HSE06 on r2SCAN geometries gives an O atom (bonded to 1 In and 2 Ga; 2.92 Å from the defect) at an O vacancy holding two H (charge 0; as two H on metals; the missing O was bonded to 2 In and 1 Ga; nearest metals Ga at 1.9 Å, In at 2.0 Å, In at 2.5 Å, Zn at 3.1 Å and Ga at 3.4 Å) in amorphous InGaZnO4 generated with a cooling rate of 3 K/ps (remark: such values missed their lab check; a learned potential made the glass) a quadrupole coupling C_Q of ¹⁷O of 6.54 MHz.